LAK run on Pt2Ag2AlAs (space group P4mm, #99) finished: density of states within about 0.2 eV of the Fermi level = 0.516 states/eV per atom